Computed values

crystal & space group & functional & result \\
\hline
Sr2CuGa7 & P-4m2 & r²SCAN & ρ$_{ph}$(300 K) along the best-conducting direction (r2SCAN, SOC-corrected where applicable) 25.18 micro-ohm cm \\
Li$_4$TeO$_5$ & P$\bar{1}$ & r²SCAN & optical dielectric constant calculated with r2SCAN 3.20 \\
Y$_3$Si$_2$ & P4/mbm & r²SCAN & spectral width of the hyperbolic region 0.00 eV; metric chroma (C*) 4; L* value 74; a* (CIE 1976 L*a*b*) -4; b* 0.0; smallest eigenvalue of the plasma frequency tensor 2.40 eV \\
Cr2B3 & Cmcm & r²SCAN & maximum local magnetic moment 1.70 μB; J$_s$ 0.00 T; magnitude of the spin polarization at the Fermi level 0.00 % \\